First-principles data

PBEsol at r²SCAN's lattice run on 4H-CSi, titanium–oxygen complex (Ti_{Si}–Oᵢ), 4H host, defect with charge -2 and Cs point-group symmetry finished: ⟨d(O–Si)⟩ over 3 Si neighbors of the defect O = 1.800 angstrom